Computed values

Within r2SCAN+rVV10, the etch step (*O)3Si(OCH3) + HF(g) + H2O(g) → (*O)3SiF + CH3OH(g) + H2O(g) (HF replacing OCH3, with H2O as the proton's relay) on single-silanol-terminated (101) surface of α-cristobalite SiO2 with a hydroxyl density of 4.9 nm⁻² (1.63 nm² surface cell) (remark: not checked against measurements) is found to have a coadsorption energy E_coads of both reactant molecules (negative = bound) of -1.42 eV, a ΔE_rxn with reactants and products at infinite separation of -0.18 eV, a net energy change from separated reactants to separated products at the best site located of -0.28 eV, a reaction energy from separated reactants to adsorbed products of -1.28 eV and an energy to remove the two co-adsorbed product molecules to the gas phase of 1.10 eV.
The etch step (*Si)3Si(CH3) + HF(g) + HF(g) → (*Si)2SiF(CH3) + *SiH + HF(g) (HF breaking the Si-Si back bond, with a second HF as the proton's relay) on Si(111):CH3 (one CH3 bound to each first-layer Si) (1.15 nm² surface cell) was studied in HSE06-D3(BJ)//r2SCAN+rVV10 (remark: not checked against measurements), where its coadsorption energy E_coads of both reactant molecules (negative = bound) equals -0.45 eV, its ΔE_rxn with reactants and products at infinite separation equals 0.32 eV, its net energy change from separated reactants to separated products at the best site located equals 0.17 eV and its reaction energy from separated reactants to adsorbed products equals 0.05 eV.